| Compound | Symmetry | Method | Shear modulus [GPa] | Young's modulus [GPa] | Poisson ratio | Density [g/cm³] | Hydrostatic bulk modulus [GPa] | Universal anisotropy index |
|---|---|---|---|---|---|---|---|---|
| NbNi6Ga | P4/mmm, #123 | r2SCAN meta-GGA | 103 | 266 | 0.30 | 9.27 | 217 | 0.56 |